Computed values

GaAl2Te3 in C2/m (light: sun, lifetime: 1, gap: HSE06, bands: semilocal) was studied in AMSET (on r2SCAN's bands), where its electron mobility μ_n in the solar cell equals 88.0 cm2/V·s and its hole mobility (μ_h) of the cell's absorber equals 70.9 cm2/V·s.